Calculated properties

CCSD(T)//ωB97X-D3(BJ) gives the homogeneous gas reaction SiH(CH3)3 + Br → Si(CH3)3 + HBr (abstraction by Br) a 298 K reaction enthalpy of 30.1 kJ/mol.
HSE06 on r2SCAN+rVV10 geometries gives wurtzite AlN with Zn on 4.17% of the cation sites and Ge on 4.17% of the cation sites (stress-free, one quasi-random Al44Zn2Ge2N48 cell, uniform polarization reversal through the layered hexagonal structure) a calculated E_g (at the transition state) of 4.08 eV.
PBE0-D3(BJ)/SMD//B3LYP-D4 gives the wet-etch step in which liquid water breaks the Si-H bond of the silicon model cluster Si(SiH3)3-H (no added explicit water, 1 mol L⁻¹ etchant, direct reaction path bypassing any adduct) (remark: this method missed its lab check) a ΔG(separated reactants → reactant complex) at 25 °C of 8.9 kJ/mol, an activation free energy ΔG‡ for Si–H scission with Si–O bond formation and H transfer at 25 °C (referenced to infinitely separated reactants) of 182.5 kJ/mol and a free energy of the product complex with respect to the isolated reactants at 25 °C of -15.8 kJ/mol.
r2SCAN with HSE06 band edges predicts that a Nb-on-B substitution in zinc blende AsB (remark: unreliable, as a larger cell changes the relaxation energy greatly) has a Franck–Condon relaxation energy on electron trapping by the +1 charge state of 0.10 eV and a ⟨ħω⟩ (e⁻ capture, initial q = +1) of 46 meV.
r2SCAN ΔSCF predicts that a Zn-on-Ga substitution neighboring Ga on the As site in AsGa (charge -1, atom: Zn with 3 As at 2.39 Å and 1 Ga at 3.07 Å, part of the defect) (remark: such values missed their lab check, which had only other elements; one k-point can split like atoms by about 0.3 eV) has a Zn 2p binding energy minus that of zinc substituting for gallium in charge state -1 of 0.60 eV, an initial-state Zn 2p binding-energy shift with respect to the Zn_Ga defect with charge -1 of 0.60 eV and a final-state screening term in ΔE_B(Zn 2p) relative to Zn_Ga(q = -1) of 0.00 eV.
PBEsol gives the band of the rock of NH2 bonded to Al (6 modes per cell) at the reacting site before the step N-H* + MoO2Cl2 → N-MoO2Cl* + HCl on AlN(10-10) with all Al on-top sites singly occupied by NH2 and all N on-top sites by H (slab model with a cell area of 0.9 nm²) (remark: not checked against measurements) an infrared band strength per cell for out-of-plane polarisation of 92 km/mol.
r2SCAN with HSE06 band edges predicts that S on O's site in wurtzite BeO in P63mc (remark: the host's gap may be too narrow) has a (+/0) thermodynamic transition level above the valence band edge of 1.79 eV and a (+/0) thermodynamic transition level below the conduction band edge of 7.77 eV.
PBEsol on HSE06 geometries predicts that a F-on-O substitution neighboring an Al-on-Zr substitution in HfO4Zr in Pc, monoclinic (polar orthorhombic phase, Hf and Zr in alternate (001) planes, charge +1, spin 1/2, on the O site with 2 Hf and 1 Zr at a mean 2.11 Å, about C1 symmetry, nucleus: Hf with 7 O at 2.05 to 2.29 Å, 3.64 Å from the atom with the most spin) (remark: a lower, rearranged state exists) has an integrated spin magnetization in the atom's Voronoi volume of -0.001 electrons.